DFT results

1. amorphous In-Zn-O with In:Zn = 1:1, O atom (bonded to 2 In and 2 Zn; 3.56 Å from the defect) (the lower in coupling of 2 such) at an O vacancy (charge +2; the missing O was bonded to 1 In and 2 Zn; nearest metals Zn at 2.0 Å, Zn at 2.1 Å, In at 2.2 Å, Zn at 3.4 Å and Zn at 3.6 Å): LAK on r2SCAN geometries (remark: such values missed their lab check; a learned potential made the glass; the sign means little, as η is near 1) ¹⁷O C_Q -1.34 MHz
2. Ga on Hf's site near the interface of amorphous HfO2 on amorphous InGaZn4O7, 1.0 Å into the amorphous HfO2 from interface 1, at a site bonded to 7 O: HISS (remark: one site in one model; a metastable level in HSE06; includes a wider rearrangement of the stack; involves a charge at which the stack's own anions bond to each other; not converged with the cell's size; the same calculation in HSE06 missed its lab check) ε(+1/0) − E_VBM, a-InGaZn₄O₇ 2.94 eV
3. HF-mediated Ti–O bond scission in the TiO₂ model cluster TiF₃-OTi(OH)₃ in water, with 3 extra explicit water molecules and 1 M etchant, route where the new group first attaches to the metal: ωB97M-V/SMD//B3LYP-D4 (remark: this method missed its lab check; the change with temperature is unreliable; the metal has fewer neighbors than in many solids, so may react far more easily than its film; the metal may hold too few waters; ωB97M-V's barriers on metals are below measured ones; forms with a further bridge, which can be much lower, were left out) Δ‡G at 80 °C (greatest increase from the reactants or any preceding local minimum) 55.5 kJ/mol, per-bond log10 TST rate (rate in s⁻¹) for 1 M etchant at T = 80 °C 4.7
4. a Ga dangling bond (backed by three N) near the interface of SiO2 on the polar faces of Al0.25Ga0.75N, 0.6 Å into the Al0.25Ga0.75N from interface 1, the metal face, (0001), of Al0.25Ga0.75N against SiO2, total charge 0, reaction: Ga• + H2O → Ga-OH + H: RPBE (remark: one path at one site in one model; the released atom ends up bonded, not free; more than one step, with one saddle converged; the products have a lower arrangement; not checked against measurements) energy of the transition state relative to the final state 0.04 eV
5. diamond cubic silicon (space group #227), Bi on a lattice site next to interstitial Si, net magnetization 1 μB (q = +2), 0 μB (q = +1), metastable geometry for q = +2: HISS + one-dimensional multiphonon theory with HSE06 coupling (remark: one charge is never the lowest (negative U); the pair isn't bound at some charges; one vibration describes it poorly; such values missed their lab check badly, and real capture can be far faster) hole capture cross section by direct multiphonon emission at 300 K for the defect in charge state +1 6.2e-16 cm²
6. θ-alumina, Ga-for-Al substitution next to a Mg-for-Al substitution, charge +1, spin 1, on the Al site with 4 O at a mean 1.77 Å and the Al site with 6 O at a mean 1.93 Å, about C1 symmetry, nucleus: Ga with 4 O at 1.81 to 1.85 Å, part of the defect, 4.24 Å from the atom with the most spin: PBEsol on HSE06 geometries e²qQ/h for ⁶⁹Ga 16.5 MHz, atomic spin population (Voronoi partitioning) 0.000 electrons
7. reaction HF + Al(OH)₂(NHAlF₂(H₂O))(H₂O) → Al(OH)₂(NH₂)(H₂O) + AlF₃(H₂O) in water, non-ionized species at 1 mol·L⁻¹ in pure water, solvent not modeled explicitly: ωB97M-V/SMD//B3LYP-D4 (remark: checked against only a few measurements; the continuum hydrates HF too weakly) reaction Gibbs energy Δ_rG at 25 °C -82.9 kJ/mol, electronic reaction energy -71.7 kJ/mol
8. Cu(100) (clean surface), ordered monolayer of the alkyne C12H5F17 (R-C≡CH → RCC* + ½ H2, R = 1H,1H,2H,2H-perfluorodecyl), 3.16 × 10¹⁴ molecules/cm², 1 per cell: rev-vdW-DF2 (remark: this kind of calculation missed its lab check; such tilts were far too large) tilt angle of the tails relative to the surface normal 43 °
9. germanium-I, Co on a lattice site, at the measured lattice, charge -1, spin 1, about C3v symmetry, nucleus: Ge with 4 Ge at 2.44 to 2.46 Å, 3.98 Å from the atom with the most spin, mean of 6 alike: DD-PBE0 on HSE06 geometries (remark: a mean over unlike nuclei or directions; sensitive to the k-mesh) atomic spin population (Voronoi partitioning) 0.020 electrons
10. H2 adsorbed on Mo(110) precovered with 1.7 PhMe per nm², periodic surface cell of 1.75 square nanometres: r2SCAN+rVV10//rev-vdW-DF2 (remark: the search may have missed a lower arrangement of the layer; a rough estimate, and no saddle) energy required to push the molecule through the adsorbed layer, relative to the gas 0.43 eV
11. α-PdCl2(110), reaction Pd(C2H5)2* → Pd vacancy + Pd(C2H5)2(g) at a top Pd atom (originally bonded to 4 Cl), 1.55 nm² cell: r2SCAN+rVV10 (remark: not checked against measurements; a state may be metastable) E_des of the etch product 3.62 eV
12. otherwise bare InN(101̄0), reaction H2(g) + CH3* → H* + CH4(g) (exchange with a surface group; the molecule's H atom bonds to the surface group's C atom, and the rest of the molecule stays on the surface) at a surface In atom, H on an adjacent N, 1.61 nm² surface cell: transition-state theory on HSE06-D3(BJ)//r2SCAN+rVV10 (remark: not checked against measurements) base-10 logarithm of the per-site rate (s⁻¹, per free site) of barrier crossing from the gas at 1 Torr and 400 °C -4.0, base-10 logarithm of the per-site rate (s⁻¹, per free site) of barrier crossing from the gas at 1 Torr and 550 °C -2.7, base-10 logarithm of the per-site rate (s⁻¹, per free site) of barrier crossing from the gas at 1 Torr and 700 °C -1.8